Calculated properties

[MACE-MPA-0 (machine-learned potential)] Hg2Zn3Se4Te (Imm2) (remark: without LO-TO splitting): ω_max(Γ) = 205 cm-1
[hybrid DFT (HSE06)] NaGaBi (C2/m): electronic DOS in a window of about ±0.2 eV centered on the Fermi energy = 0.046 states/eV per atom
[hybrid DFT (HSE06)] Hg7O3Cl2 (Pbcm), +1% biaxial strain in the (001) plane: computed band gap = 1.88 eV
[DFT (r2SCAN)] MgBeZn3Se5 (Imm2): electron band mass = 0.17 mₑ
[MACE-MPA-0+D3(BJ) (machine-learned potential)] BaAs2Nb2O9 (I4/mmm) (remark: without LO-TO splitting): ω_max(Γ) = 887 cm-1
[rVV10] C18H12N2O2 (P-1): hole eff. mass (directional harmonic avg.) = 2.987 mₑ
[DFT (LDA)] Fe2CoNi9 (P4/mmm): magnetization M = 1.03 μB per atom
[WC] MnFePb2 (P4/mmm) (remark: doubtful: it includes the strain energy of another functional's geometry): ΔEf = 0.64 eV per atom
[HSE06+D3(BJ)] Hf3TiSe8 (R-3m), on the lattice of Hf3ZrSe8: computed band gap = 0.94 eV
[DFT (PBEsol)] Hg2Ge2SeS (Fmm2): total-energy difference E − E(ordered Pmm2) = -3.449 meV atom⁻¹
[MACE-MPA-0 (machine-learned potential)] Mn2Fe3Co2 (Cm): ΔEf = 0.06 eV per atom
[mBEEF] Sc3N (R-3c), on the lattice of Sc3O (remark: doubtful: the average over energy may be far from the value at the Fermi level itself, and can even change the other way): electronic DOS in a window of about ±0.2 eV centered on the Fermi energy = 1.180 states/eV per atom
[WC] SnGeTe4 (P-42c): computed band gap = 0.00 eV
[DFT (r2SCAN)] LuMoO4 (C2/c): atomic volume = 11.8 A^3/atom
[r2SCAN+D3(BJ)] Pt3Se4Te2 (Cm): atomic volume = 21.9 A^3/atom
[DFT (LDA)] TiNbSe2Te2 (C2/m): electronic DOS in a window of about ±0.4 eV centered on the Fermi energy = 0.737 states/eV per atom
[DFT (LDA)] L21 NbCo2Al, -1.5% uniaxial strain along [001], other dimensions held: computed band gap = 0.00 eV
[EAM (force field)] Ag7Au (C2/m) (remark: without LO-TO splitting): ω_max(Γ) = 172 cm-1
[MEAM (force field)] Ni2MnFe (Pmm2): bulk modulus B0 = 169 GPa
[DFT (r2SCAN)] Rb2SCl4 (I4/mmm): ΔEf = -1.34 eV per atom
[revTPSS] γ-silicon nitride, +3% biaxial strain in the (111) plane: computed smallest valence-to-conduction band gap at the same k-point = 2.611 eV [experiment: unstrained Si3N4 (c (cubic), Fd-3m): band gap = 4.8 eV]
[hybrid DFT (HSE06)] Al6Si5 (R-3c), +2% uniaxial strain along [0001]: computed band gap = 0.88 eV
[hybrid DFT (HSE06)] Mn2SeTe (Pmmn), +2% biaxial strain in the (001) plane (remark: not the ground state): magnetization M = 2.50 μB per atom
[hybrid DFT (HSE06)] AuScO2 (R-3m): Debye temperature from elastic constants = 337.9 K